DFT results

HSE06 + Boltzmann transport with a constant mean free path predicts that Ta2Se3 (P21/m) (r2SCAN structure, axes b < a < c) (remark: not checked against measurements) has a Δρ_⊥/ρ_0 (orbital, averaged over three axes, Bλ = 100 T·nm) of 3.5 %, a Δρ_⊥/ρ_0 (orbital, averaged over three axes, Bλ = 1000 T·nm) of 90 %, an orbital contribution to the longitudinal magnetoresistance at Bλ = 100 T nm, averaged over x, y and z of 1.9 % and an orbital contribution to the longitudinal magnetoresistance at Bλ = 1000 T nm, averaged over x, y and z of 35 %.

HSE06 + Boltzmann transport with a constant mean free path gives InLaRh (No. 189) (geometry optimized at the r²SCAN level) (remark: not checked against measurements) a Δρ_⊥/ρ_0 (orbital, averaged over three axes, Bλ = 100 T·nm) of 2.8 %, a Δρ_⊥/ρ_0 (orbital, averaged over three axes, Bλ = 1000 T·nm) of 65 %, an orbital contribution to the longitudinal magnetoresistance at Bλ = 100 T nm, averaged over x, y and z of 1.5 % and an orbital contribution to the longitudinal magnetoresistance at Bλ = 1000 T nm, averaged over x, y and z of 29 %.

PBEsol + Boltzmann transport with a constant mean free path gives GeHfPd (No. 11) (r2SCAN-relaxed structure, b < a < c) (remark: not checked against measurements) a Δρ_⊥/ρ_0 (orbital, averaged over three axes, Bλ = 100 T·nm) of 3.2 %, a Δρ_⊥/ρ_0 (orbital, averaged over three axes, Bλ = 1000 T·nm) of 82 %, an orbital contribution to the longitudinal magnetoresistance at Bλ = 100 T nm, averaged over x, y and z of 1.8 % and an orbital contribution to the longitudinal magnetoresistance at Bλ = 1000 T nm, averaged over x, y and z of 29 %.

r2SCAN + Boltzmann transport with a constant mean free path gives CoPPd (No. 129) (geometry optimized at the r²SCAN level) (remark: not checked against measurements) a Δρ_⊥/ρ_0 (orbital, averaged over three axes, Bλ = 100 T·nm) of 2.2 %, a Δρ_⊥/ρ_0 (orbital, averaged over three axes, Bλ = 1000 T·nm) of 74 %, an orbital contribution to the longitudinal magnetoresistance at Bλ = 100 T nm, averaged over x, y and z of 1.8 % and an orbital contribution to the longitudinal magnetoresistance at Bλ = 1000 T nm, averaged over x, y and z of 49 %.

PBEsol + Boltzmann transport with a constant mean free path gives In9Ni13 (No. 12) (r2SCAN-relaxed structure, b < c < a) (remark: not checked against measurements) a Δρ_⊥/ρ_0 (orbital, averaged over three axes, Bλ = 100 T·nm) of 4.3 %, a Δρ_⊥/ρ_0 (orbital, averaged over three axes, Bλ = 1000 T·nm) of 81 %, an orbital contribution to the longitudinal magnetoresistance at Bλ = 100 T nm, averaged over x, y and z of 2.4 % and an orbital contribution to the longitudinal magnetoresistance at Bλ = 1000 T nm, averaged over x, y and z of 34 %.

r2SCAN + Boltzmann transport with a constant mean free path predicts that SbSnTi (No. 70) (structure optimized with r2SCAN, axes chosen so that c > b > a) (remark: not checked against measurements) has a Δρ_⊥/ρ_0 (orbital, averaged over three axes, Bλ = 100 T·nm) of 2.1 %, a Δρ_⊥/ρ_0 (orbital, averaged over three axes, Bλ = 1000 T·nm) of 50 %, an orbital contribution to the longitudinal magnetoresistance at Bλ = 100 T nm, averaged over x, y and z of 0.93 % and an orbital contribution to the longitudinal magnetoresistance at Bλ = 1000 T nm, averaged over x, y and z of 18 %.

LAK + Boltzmann transport with a constant mean free path predicts that lanthanum nickel carbide (No. 38) (structure optimized with r2SCAN, axes chosen so that c > b > a) (remark: not checked against measurements) has a Δρ_⊥/ρ_0 (orbital, averaged over three axes, Bλ = 100 T·nm) of 0.41 %, a Δρ_⊥/ρ_0 (orbital, averaged over three axes, Bλ = 1000 T·nm) of 24 %, an orbital contribution to the longitudinal magnetoresistance at Bλ = 100 T nm, averaged over x, y and z of 0.26 % and an orbital contribution to the longitudinal magnetoresistance at Bλ = 1000 T nm, averaged over x, y and z of 15 %.

PBEsol + Boltzmann transport with a constant mean free path gives CoGe2Lu (No. 63) (crystal structure from r2SCAN, cell edges a, c, b in order of increasing length) (remark: not checked against measurements) a Δρ_⊥/ρ_0 (orbital, averaged over three axes, Bλ = 100 T·nm) of 1.6 %, a Δρ_⊥/ρ_0 (orbital, averaged over three axes, Bλ = 1000 T·nm) of 41 %, an orbital contribution to the longitudinal magnetoresistance at Bλ = 100 T nm, averaged over x, y and z of 0.86 % and an orbital contribution to the longitudinal magnetoresistance at Bλ = 1000 T nm, averaged over x, y and z of 18 %.

LAK + Boltzmann transport with a constant mean free path gives Cd3Sc (No. 194) (geometry optimized at the r²SCAN level) (remark: not checked against measurements) a Δρ_⊥/ρ_0 (orbital, averaged over three axes, Bλ = 100 T·nm) of 1.7 %, a Δρ_⊥/ρ_0 (orbital, averaged over three axes, Bλ = 1000 T·nm) of 57 %, an orbital contribution to the longitudinal magnetoresistance at Bλ = 100 T nm, averaged over x, y and z of 0.57 % and an orbital contribution to the longitudinal magnetoresistance at Bλ = 1000 T nm, averaged over x, y and z of 14 %.

r2SCAN + Boltzmann transport with a constant mean free path predicts that C4RhSc3 (No. 12) (r2SCAN cell and atomic positions, with b > a > c) (remark: not checked against measurements) has a Δρ_⊥/ρ_0 (orbital, averaged over three axes, Bλ = 100 T·nm) of 3.8 %, a Δρ_⊥/ρ_0 (orbital, averaged over three axes, Bλ = 1000 T·nm) of 74 %, an orbital contribution to the longitudinal magnetoresistance at Bλ = 100 T nm, averaged over x, y and z of 1.5 % and an orbital contribution to the longitudinal magnetoresistance at Bλ = 1000 T nm, averaged over x, y and z of 19 %.

r2SCAN+SOC + Boltzmann transport with a constant mean free path predicts that YIrSi (Pnma) (r2SCAN structure, axes b < a < c) (remark: not checked against measurements) has a Δρ_⊥/ρ_0 (orbital, averaged over three axes, Bλ = 100 T·nm) of 0.89 %, a Δρ_⊥/ρ_0 (orbital, averaged over three axes, Bλ = 1000 T·nm) of 32 %, an orbital contribution to the longitudinal magnetoresistance at Bλ = 100 T nm, averaged over x, y and z of 0.22 % and an orbital contribution to the longitudinal magnetoresistance at Bλ = 1000 T nm, averaged over x, y and z of 7.9 %.

HSE06 + Boltzmann transport with a constant mean free path predicts that P2Ru2Y (No. 139) (geometry optimized at the r²SCAN level) (remark: not checked against measurements) has a Δρ_⊥/ρ_0 (orbital, averaged over three axes, Bλ = 100 T·nm) of 0.44 %, a Δρ_⊥/ρ_0 (orbital, averaged over three axes, Bλ = 1000 T·nm) of 15 %, an orbital contribution to the longitudinal magnetoresistance at Bλ = 100 T nm, averaged over x, y and z of 0.24 % and an orbital contribution to the longitudinal magnetoresistance at Bλ = 1000 T nm, averaged over x, y and z of 10 %.

r2SCAN+SOC + Boltzmann transport with a constant mean free path gives δ-tungsten carbide (geometry optimized at the r²SCAN level) (remark: not checked against measurements) a Δρ_⊥/ρ_0 (orbital, averaged over three axes, Bλ = 100 T·nm) of 0.73 %, a Δρ_⊥/ρ_0 (orbital, averaged over three axes, Bλ = 1000 T·nm) of 45 %, an orbital contribution to the longitudinal magnetoresistance at Bλ = 100 T nm, averaged over x, y and z of 0.075 % and an orbital contribution to the longitudinal magnetoresistance at Bλ = 1000 T nm, averaged over x, y and z of 1.8 %.

r2SCAN+SOC + Boltzmann transport with a constant mean free path predicts that L21 GaNi2V (geometry optimized at the r²SCAN level) (remark: not checked against measurements; the lattice has imaginary phonons at 295 K in one or more functionals) has a Δρ_⊥/ρ_0 (orbital, averaged over three axes, Bλ = 100 T·nm) of 0.47 %, a Δρ_⊥/ρ_0 (orbital, averaged over three axes, Bλ = 1000 T·nm) of 30 %, an orbital contribution to the longitudinal magnetoresistance at Bλ = 100 T nm, averaged over x, y and z of 0.15 % and an orbital contribution to the longitudinal magnetoresistance at Bλ = 1000 T nm, averaged over x, y and z of 3.5 %.

r2SCAN+SOC + Boltzmann transport with a constant mean free path predicts that YRh3Si2 (P6/mmm) (r2SCAN structure) (remark: not checked against measurements) has a Δρ_⊥/ρ_0 (orbital, averaged over three axes, Bλ = 100 T·nm) of 1.7 %, a Δρ_⊥/ρ_0 (orbital, averaged over three axes, Bλ = 1000 T·nm) of 31 %, an orbital contribution to the longitudinal magnetoresistance at Bλ = 100 T nm, averaged over x, y and z of 0.61 % and an orbital contribution to the longitudinal magnetoresistance at Bλ = 1000 T nm, averaged over x, y and z of 12 %.

LAK + Boltzmann transport with a constant mean free path predicts that Cu2InLu2 (No. 127) (geometry optimized at the r²SCAN level) (remark: not checked against measurements) has a Δρ_⊥/ρ_0 (orbital, averaged over three axes, Bλ = 100 T·nm) of 3.0 %, a Δρ_⊥/ρ_0 (orbital, averaged over three axes, Bλ = 1000 T·nm) of 45 %, an orbital contribution to the longitudinal magnetoresistance at Bλ = 100 T nm, averaged over x, y and z of 1.1 % and an orbital contribution to the longitudinal magnetoresistance at Bλ = 1000 T nm, averaged over x, y and z of 16 %.

r2SCAN + Boltzmann transport with a constant mean free path gives monoclinic Bi2Rh (r2SCAN-relaxed structure, b < a < c) (remark: not checked against measurements) a Δρ_⊥/ρ_0 (orbital, averaged over three axes, Bλ = 100 T·nm) of 2.7 %, a Δρ_⊥/ρ_0 (orbital, averaged over three axes, Bλ = 1000 T·nm) of 110 %, an orbital contribution to the longitudinal magnetoresistance at Bλ = 100 T nm, averaged over x, y and z of 1.1 % and an orbital contribution to the longitudinal magnetoresistance at Bλ = 1000 T nm, averaged over x, y and z of 20 %.

r2SCAN+SOC + Boltzmann transport with a constant mean free path predicts that Ge3La2Li2 (No. 63) (crystal structure from r2SCAN, cell edges a, c, b in order of increasing length) (remark: not checked against measurements) has a Δρ_⊥/ρ_0 (orbital, averaged over three axes, Bλ = 100 T·nm) of 9.7 %, a Δρ_⊥/ρ_0 (orbital, averaged over three axes, Bλ = 1000 T·nm) of 240 %, an orbital contribution to the longitudinal magnetoresistance at Bλ = 100 T nm, averaged over x, y and z of 3.6 % and an orbital contribution to the longitudinal magnetoresistance at Bλ = 1000 T nm, averaged over x, y and z of 33 %.

r2SCAN+SOC + Boltzmann transport with a constant mean free path gives antiperovskite Ca3NTl (geometry optimized at the r²SCAN level) (remark: not checked against measurements) a Δρ_⊥/ρ_0 (orbital, averaged over three axes, Bλ = 100 T·nm) of 0.41 %, a Δρ_⊥/ρ_0 (orbital, averaged over three axes, Bλ = 1000 T·nm) of 23 %, an orbital contribution to the longitudinal magnetoresistance at Bλ = 100 T nm, averaged over x, y and z of 0.039 % and an orbital contribution to the longitudinal magnetoresistance at Bλ = 1000 T nm, averaged over x, y and z of 1.5 %.

r2SCAN+SOC + Boltzmann transport with a constant mean free path gives Pt5ZnAs (P4/mmm) (r2SCAN structure) (remark: not checked against measurements) a Δρ_⊥/ρ_0 (orbital, averaged over three axes, Bλ = 100 T·nm) of 1.2 %, a Δρ_⊥/ρ_0 (orbital, averaged over three axes, Bλ = 1000 T·nm) of 32 %, an orbital contribution to the longitudinal magnetoresistance at Bλ = 100 T nm, averaged over x, y and z of 0.39 % and an orbital contribution to the longitudinal magnetoresistance at Bλ = 1000 T nm, averaged over x, y and z of 12 %.

r2SCAN + Boltzmann transport with a constant mean free path predicts that SrAu2Ge2 (I4/mmm) (r2SCAN structure) (remark: not checked against measurements) has a Δρ_⊥/ρ_0 (orbital, averaged over three axes, Bλ = 100 T·nm) of 1.2 %, a Δρ_⊥/ρ_0 (orbital, averaged over three axes, Bλ = 1000 T·nm) of 27 %, an orbital contribution to the longitudinal magnetoresistance at Bλ = 100 T nm, averaged over x, y and z of 0.25 % and an orbital contribution to the longitudinal magnetoresistance at Bλ = 1000 T nm, averaged over x, y and z of 7.5 %.

r2SCAN+SOC + Boltzmann transport with a constant mean free path predicts that LaIr5 (P6/mmm) (r2SCAN structure) (remark: not checked against measurements) has a Δρ_⊥/ρ_0 (orbital, averaged over three axes, Bλ = 100 T·nm) of 2.1 %, a Δρ_⊥/ρ_0 (orbital, averaged over three axes, Bλ = 1000 T·nm) of 53 %, an orbital contribution to the longitudinal magnetoresistance at Bλ = 100 T nm, averaged over x, y and z of 0.99 % and an orbital contribution to the longitudinal magnetoresistance at Bλ = 1000 T nm, averaged over x, y and z of 21 %.

HSE06 + Boltzmann transport with a constant mean free path predicts that Ga2Ta3 (No. 127) (geometry optimized at the r²SCAN level) (remark: not checked against measurements) has a Δρ_⊥/ρ_0 (orbital, averaged over three axes, Bλ = 100 T·nm) of 1.2 %, a Δρ_⊥/ρ_0 (orbital, averaged over three axes, Bλ = 1000 T·nm) of 36 %, an orbital contribution to the longitudinal magnetoresistance at Bλ = 100 T nm, averaged over x, y and z of 0.32 % and an orbital contribution to the longitudinal magnetoresistance at Bλ = 1000 T nm, averaged over x, y and z of 7.0 %.

r2SCAN + Boltzmann transport with a constant mean free path gives CaInPt (No. 62) (r2SCAN-relaxed structure, b < a < c) (remark: not checked against measurements) a Δρ_⊥/ρ_0 (orbital, averaged over three axes, Bλ = 100 T·nm) of 3.1 %, a Δρ_⊥/ρ_0 (orbital, averaged over three axes, Bλ = 1000 T·nm) of 59 %, an orbital contribution to the longitudinal magnetoresistance at Bλ = 100 T nm, averaged over x, y and z of 1.5 % and an orbital contribution to the longitudinal magnetoresistance at Bλ = 1000 T nm, averaged over x, y and z of 24 %.

HSE06 + Boltzmann transport with a constant mean free path gives Cd2Ge2Sr (No. 139) (geometry optimized at the r²SCAN level) (remark: not checked against measurements) a Δρ_⊥/ρ_0 (orbital, averaged over three axes, Bλ = 100 T·nm) of 2.9 %, a Δρ_⊥/ρ_0 (orbital, averaged over three axes, Bλ = 1000 T·nm) of 67 %, an orbital contribution to the longitudinal magnetoresistance at Bλ = 100 T nm, averaged over x, y and z of 1.4 % and an orbital contribution to the longitudinal magnetoresistance at Bλ = 1000 T nm, averaged over x, y and z of 15 %.

r2SCAN+SOC + Boltzmann transport with a constant mean free path predicts that BaGe2Mg2 (No. 139) (geometry optimized at the r²SCAN level) (remark: not checked against measurements) has a Δρ_⊥/ρ_0 (orbital, averaged over three axes, Bλ = 100 T·nm) of 2.9 %, a Δρ_⊥/ρ_0 (orbital, averaged over three axes, Bλ = 1000 T·nm) of 110 %, an orbital contribution to the longitudinal magnetoresistance at Bλ = 100 T nm, averaged over x, y and z of 0.86 % and an orbital contribution to the longitudinal magnetoresistance at Bλ = 1000 T nm, averaged over x, y and z of 7.4 %.

HSE06 + Boltzmann transport with a constant mean free path predicts that Bi2Pd2Sr (No. 11) (r2SCAN-relaxed structure, b < a < c) (remark: not checked against measurements; without dispersion, so weakly bound layers or chains may lie too far apart) has a Δρ_⊥/ρ_0 (orbital, averaged over three axes, Bλ = 100 T·nm) of 3.7 %, a Δρ_⊥/ρ_0 (orbital, averaged over three axes, Bλ = 1000 T·nm) of 73 %, an orbital contribution to the longitudinal magnetoresistance at Bλ = 100 T nm, averaged over x, y and z of 1.8 % and an orbital contribution to the longitudinal magnetoresistance at Bλ = 1000 T nm, averaged over x, y and z of 25 %.

r2SCAN + Boltzmann transport with a constant mean free path predicts that InPt2Sr2 (No. 15) (r2SCAN-relaxed structure, b < c < a) (remark: not checked against measurements) has a Δρ_⊥/ρ_0 (orbital, averaged over three axes, Bλ = 100 T·nm) of 3.1 %, a Δρ_⊥/ρ_0 (orbital, averaged over three axes, Bλ = 1000 T·nm) of 66 %, an orbital contribution to the longitudinal magnetoresistance at Bλ = 100 T nm, averaged over x, y and z of 1.5 % and an orbital contribution to the longitudinal magnetoresistance at Bλ = 1000 T nm, averaged over x, y and z of 31 %.

LAK + Boltzmann transport with a constant mean free path predicts that Ge3Ta5 (No. 140) (geometry optimized at the r²SCAN level) (remark: not checked against measurements) has a Δρ_⊥/ρ_0 (orbital, averaged over three axes, Bλ = 100 T·nm) of 5.0 %, a Δρ_⊥/ρ_0 (orbital, averaged over three axes, Bλ = 1000 T·nm) of 88 %, an orbital contribution to the longitudinal magnetoresistance at Bλ = 100 T nm, averaged over x, y and z of 2.5 % and an orbital contribution to the longitudinal magnetoresistance at Bλ = 1000 T nm, averaged over x, y and z of 37 %.

r2SCAN + Boltzmann transport with a constant mean free path predicts that Ni3Sn-type AlLa3 (geometry optimized at the r²SCAN level) (remark: not checked against measurements) has a Δρ_⊥/ρ_0 (orbital, averaged over three axes, Bλ = 100 T·nm) of 3.0 %, a Δρ_⊥/ρ_0 (orbital, averaged over three axes, Bλ = 1000 T·nm) of 53 %, an orbital contribution to the longitudinal magnetoresistance at Bλ = 100 T nm, averaged over x, y and z of 1.3 % and an orbital contribution to the longitudinal magnetoresistance at Bλ = 1000 T nm, averaged over x, y and z of 18 %.

r2SCAN+SOC + Boltzmann transport with a constant mean free path gives La2InGe2 (P4/mbm) (r2SCAN structure) (remark: not checked against measurements) a Δρ_⊥/ρ_0 (orbital, averaged over three axes, Bλ = 100 T·nm) of 3.5 %, a Δρ_⊥/ρ_0 (orbital, averaged over three axes, Bλ = 1000 T·nm) of 70 %, an orbital contribution to the longitudinal magnetoresistance at Bλ = 100 T nm, averaged over x, y and z of 0.58 % and an orbital contribution to the longitudinal magnetoresistance at Bλ = 1000 T nm, averaged over x, y and z of 9.9 %.

HSE06 + Boltzmann transport with a constant mean free path gives 1T'-tantalum ditelluride (No. 12) (r2SCAN-relaxed structure, b < c < a) (remark: not checked against measurements; without dispersion, so weakly bound layers or chains may lie too far apart) a Δρ_⊥/ρ_0 (orbital, averaged over three axes, Bλ = 100 T·nm) of 3.2 %, a Δρ_⊥/ρ_0 (orbital, averaged over three axes, Bλ = 1000 T·nm) of 71 %, an orbital contribution to the longitudinal magnetoresistance at Bλ = 100 T nm, averaged over x, y and z of 2.1 % and an orbital contribution to the longitudinal magnetoresistance at Bλ = 1000 T nm, averaged over x, y and z of 36 %.